First-principles data

r2SCAN meta-GGA predicts that an ordered alloy with Cd on 1 of 16 W sites in W (Im-3m) (neutral W15Cd cell of symmetry Pm-3m) (remark: good to about 1 Å³) has a volume change per Cd atom (from the pure host) of 2.9 Å³.